* one Sb atom on free-standing graphene with a divacancy whose 4 rim atoms are replaced by O: RPBE on r2SCAN+rVV10 geometries (remark: not checked against measurements; assumes that the spin changes freely) barrier to pass through the sheet from where it lands 2.03 eV
* Mo(110), with half a layer of O in threefold hollows (2×1), Al atom (bonded to 3 Cl, and to O of the surface) of intact adsorbed AlCl3, coverage 0.89 per nm²: r2SCAN on r2SCAN+rVV10 geometries (remark: at best metastable, as a reacted form is lower) Bader charge of Al (ground state) 2.41 e, Bader charge of Al (with the core hole, counting its charge) 2.58 e, adsorbate's gain of Bader electrons with the core hole (which overstates the charge transfer) 0.48
* the gas-phase protolysis Pt(MeCp)(CH3)3 + CH3CH(CH3)OH → Pt(CH3CH(CH3)O)(MeCp)(CH3)2 + CH4: ωB97X-D3(BJ) activation entropy at 298 K and 1 bar (from separated reactants, singlet path) -201.3 J/(mol K), zero-point contribution to the activation enthalpy (from separated reactants, singlet path) -8.6 kJ/mol
* SiB3 (space group Imma): RPBE//rev-vdW-DF2 (remark: not checked against measurements) formation energy -0.04 eV per atom